DFT results

TASK on r2SCAN geometries predicts that heavily doped GaSb (F-43m) with 1.56% substitution of Ga by C ([C] = 2.7×10²⁰ cm⁻³) (periodic array of neutral dopants, at the undoped r2SCAN+rVV10 lattice, no spin-orbit coupling) (remark: not checked against measurements) has a L-valley energy relative to the conduction band minimum in the undoped host of 0.217 eV and an energy of the Δ valley (0.81 of the way from Γ to X) above the conduction band minimum in the undoped host of 0.670 eV. HSE06 on r2SCAN geometries gives heavily doped GaAs (F-43m) with 3.12% substitution of As by Cl ([Cl] = 6.9×10²⁰ cm⁻³) (periodic array of neutral dopants, at the undoped r2SCAN lattice, site symmetry mm2, no spin-orbit coupling) (remark: not checked against measurements) a L-valley energy relative to the conduction band minimum in the undoped host of 0.411 eV and a change from undoped to doped in the band-edge-referenced energy of the L conduction valley of -0.101 eV.